Computed values

We ran DFT-r2SCAN on HfAuAl in P6̄2m and found that its worst-axis resistivity scaling figure of merit ρ0 × λ is 80.2 ×10⁻¹⁶ Ω m².

When Hf₂PdAl₃ in P6₃/mmc is calculated with DFT-r2SCAN, the elastic modulus c11 is 256 GPa, the elastic modulus c12 is 76.1 GPa, the elastic modulus c13 is 80.9 GPa, the elastic modulus c33 is 274 GPa and the elastic modulus c44 is 89.3 GPa.